First-principles data

| crystal | space group | method | heat of formation [eV atom⁻¹] |
|---|---|---|---|
| Bi5InNb3 | P6/mmm, hexagonal | r2SCAN+rVV10 | 0.04 |
| Ni3Pt | Pnma | r²SCAN | -0.06 |
| RuCe6Br10 | P-1, triclinic | r2SCAN+U | -1.91 |
| La2CoScO6 | Fm-3m | r2SCAN+U | -3.19 |
| In4Ba | I4/mmm, tetragonal | r²SCAN | -0.51 |
| AlCoNbLi | F-43m, cubic | r²SCAN | -0.31 |
| Al2AgIr2FeTi2 | P-4m2, tetragonal | r²SCAN | -0.67 |
| Cu2Ge | P-62m, hexagonal | r²SCAN | 0.12 |